formula	symmetry	theory	refractive index extrapolated to infinite wavelength	high-frequency dielectric constant ε∞	n at 589 nm	double refraction at long wavelengths	birefringence at a wavelength of 589 nm	Abbe number Vd
TiSn2O6	P4_2/mnm, no. 136	r2SCAN shifted to the HSE06 gap	2.08	4.32	2.13	0.118	0.123	27
Cs2SnBr4Cl2	C2/m, no. 12	r2SCAN+rVV10 shifted to the HSE06 gap	1.85	3.43	1.91	0.071	0.096	18